{"compound": "orthorhombic InS", "space_group": "Pnnm", "method": "derived from HSE06, and from the study of doping limits (r²SCAN+rVV10, against HSE06's band edges)", "Fermi energy range ΔE_F between the two doping limits [eV]": 2.01}
{"compound": "Al₂SrTe₄", "space_group": "P4/nbm", "method": "derived from HSE06, and from the study of doping limits (r²SCAN+rVV10, against HSE06's band edges)", "Fermi energy range ΔE_F between the two doping limits [eV]": 1.94}
{"compound": "hexagonal TiBaO₃", "space_group": "P6₃/mmc", "method": "derived from HSE06, and from the study of doping limits (r²SCAN, against HSE06's band edges)", "Fermi energy range ΔE_F between the two doping limits [eV]": 2.81}
{"compound": "SnMg₂GeP₄", "space_group": "I-4", "method": "derived from HSE06, and from the study of doping limits (r²SCAN, against HSE06's band edges)", "Fermi energy range ΔE_F between the two doping limits [eV]": 1.22}
{"compound": "CdAl2Se4", "space_group": "Fd-3m", "method": "derived from HSE06, and from the study of doping limits (r²SCAN+rVV10, against HSE06's band edges)", "Fermi energy range ΔE_F between the two doping limits [eV]": 1.37}
{"compound": "Cu₂GeSeS₂", "space_group": "Cc", "method": "derived from HSE06, and from the study of doping limits (r²SCAN, against HSE06's band edges)", "Fermi energy range ΔE_F between the two doping limits [eV]": 1.30}
{"compound": "InHgCuTe₃", "space_group": "Cm", "method": "derived from HSE06, and from the study of doping limits (r²SCAN+rVV10, against HSE06's band edges)", "Fermi energy range ΔE_F between the two doping limits [eV]": 0.46}
{"compound": "SrCsP", "space_group": "Pnma", "method": "derived from HSE06, and from the study of doping limits (r²SCAN, against HSE06's band edges)", "Fermi energy range ΔE_F between the two doping limits [eV]": 1.67}
{"compound": "Ge₃TeSe₂", "space_group": "P3m1", "method": "derived from HSE06, and from the study of doping limits (r²SCAN+rVV10, against HSE06's band edges)", "Fermi energy range ΔE_F between the two doping limits [eV]": 0.61}
{"compound": "Mg₄Se₃S", "space_group": "Pmm2", "method": "derived from HSE06, and from the study of doping limits (r²SCAN+rVV10, against HSE06's band edges)", "Fermi energy range ΔE_F between the two doping limits [eV]": 4.04}
{"compound": "MgAs₂O₆", "space_group": "P-31m", "method": "derived from HSE06, and from the study of doping limits (r²SCAN, against HSE06's band edges)", "Fermi energy range ΔE_F between the two doping limits [eV]": 3.37}
{"compound": "PtAsP", "space_group": "P213", "method": "derived from HSE06, and from the study of doping limits (r²SCAN, against HSE06's band edges)", "Fermi energy range ΔE_F between the two doping limits [eV]": 3.10}
{"compound": "In₅As₃Se₃", "space_group": "Cm", "method": "derived from HSE06, and from the study of doping limits (r²SCAN, against HSE06's band edges)", "Fermi energy range ΔE_F between the two doping limits [eV]": 0.32}
{"compound": "double perovskite NbInBa₂O₆", "method": "derived from HSE06, and from the study of doping limits (r²SCAN, against HSE06's band edges)", "Fermi energy range ΔE_F between the two doping limits [eV]": 2.82}
{"compound": "In2Ga4O9", "space_group": "P-3c1", "method": "derived from HSE06, and from the study of doping limits (r²SCAN, against HSE06's band edges)", "Fermi energy range ΔE_F between the two doping limits [eV]": 3.26}
{"compound": "HgMg₃Te₄", "space_group": "P-43m", "method": "derived from HSE06, and from the study of doping limits (r²SCAN+rVV10, against HSE06's band edges)", "Fermi energy range ΔE_F between the two doping limits [eV]": 1.60}
{"compound": "AlIn₄As₃Se₃", "space_group": "Pmm2", "method": "derived from HSE06, and from the study of doping limits (r²SCAN, against HSE06's band edges)", "Fermi energy range ΔE_F between the two doping limits [eV]": 1.01}
{"compound": "hexagonal Mg₃BN₃", "method": "derived from HSE06, and from the study of doping limits (r²SCAN, against HSE06's band edges)", "Fermi energy range ΔE_F between the two doping limits [eV]": 2.83}
{"compound": "Sr3In2P4", "space_group": "Pnnm", "method": "derived from HSE06, and from the study of doping limits (r²SCAN, against HSE06's band edges)", "Fermi energy range ΔE_F between the two doping limits [eV]": 2.01}
{"compound": "Ga₅As₃Te₃", "space_group": "Cm", "method": "derived from HSE06, and from the study of doping limits (r²SCAN, against HSE06's band edges)", "Fermi energy range ΔE_F between the two doping limits [eV]": 0.54}
{"compound": "FeSi-type RuSi", "space_group": "P2₁3", "method": "derived from HSE06, and from the study of doping limits (r²SCAN, against HSE06's band edges)", "Fermi energy range ΔE_F between the two doping limits [eV]": 2.22}
{"compound": "ZnP", "space_group": "Pbca", "method": "derived from HSE06, and from the study of doping limits (r²SCAN, against HSE06's band edges)", "Fermi energy range ΔE_F between the two doping limits [eV]": 1.70}
{"compound": "CdTeO₄", "space_group": "P2/c", "method": "derived from HSE06, and from the study of doping limits (r²SCAN, against HSE06's band edges)", "Fermi energy range ΔE_F between the two doping limits [eV]": 2.14}
{"compound": "In₂MgCu₂S₅", "space_group": "C222₁", "method": "derived from HSE06, and from the study of doping limits (r²SCAN+rVV10, against HSE06's band edges)", "Fermi energy range ΔE_F between the two doping limits [eV]": 0.85}
{"compound": "LaAs₂P₃", "space_group": "P2₁/m", "method": "derived from HSE06, and from the study of doping limits (r²SCAN, against HSE06's band edges)", "Fermi energy range ΔE_F between the two doping limits [eV]": 1.67}
{"compound": "GaInCuAgTe₄", "space_group": "I-4", "method": "derived from HSE06, and from the study of doping limits (r²SCAN+rVV10, against HSE06's band edges)", "Fermi energy range ΔE_F between the two doping limits [eV]": 0.82}
{"compound": "ZnCdGe₂Sb₄", "space_group": "I-4", "method": "derived from HSE06, and from the study of doping limits (r²SCAN+rVV10, against HSE06's band edges)", "Fermi energy range ΔE_F between the two doping limits [eV]": 0.71}
{"compound": "In₂BaTe₄", "space_group": "Cccm", "method": "derived from HSE06, and from the study of doping limits (r²SCAN+rVV10, against HSE06's band edges)", "Fermi energy range ΔE_F between the two doping limits [eV]": 1.74}
{"compound": "WAg₂O₄", "space_group": "P-1", "method": "derived from HSE06, and from the study of doping limits (r²SCAN, against HSE06's band edges)", "Fermi energy range ΔE_F between the two doping limits [eV]": 0.80}
{"compound": "SnMgCu₂Te₄", "space_group": "I-42m", "method": "derived from HSE06, and from the study of doping limits (r²SCAN+rVV10, against HSE06's band edges)", "Fermi energy range ΔE_F between the two doping limits [eV]": 0.45}
{"compound": "ZnCu₂SiSeS₃", "space_group": "P1", "method": "derived from HSE06, and from the study of doping limits (r²SCAN, against HSE06's band edges)", "Fermi energy range ΔE_F between the two doping limits [eV]": 0.73}
{"compound": "MgKSb", "space_group": "P4/nmm", "method": "derived from HSE06, and from the study of doping limits (r²SCAN+rVV10, against HSE06's band edges)", "Fermi energy range ΔE_F between the two doping limits [eV]": 2.64}